{"formula": "Mo(110) surface with adsorbed Mo(acac)2", "case": "acac: acetylacetonate", "xc": "rev-vdW-DF2", "longest Mo-O bond length within the adsorbate [Å]": 2.10, "longest C-O bond length within the adsorbate [Å]": 1.41}
{"formula": "amorphous In-Ga-Zn oxide (In:Ga:Zn = 4:2:3)", "case": "O atom (bonded to 1 In and 2 Ga; 3.70 Å from the defect) at an O vacancy (charge +2; the missing O was bonded to 1 Ga and 2 Zn; nearest metals Zn at 2.0 Å, Ga at 2.1 Å, Zn at 2.3 Å, In at 3.5 Å and Ga at 3.6 Å)", "xc": "r2SCAN", "remark": "such values missed their lab check; a learned potential made the glass", "quadrupole coupling C_Q of ¹⁷O [MHz]": 4.55, "field-gradient asymmetry η": 0.40}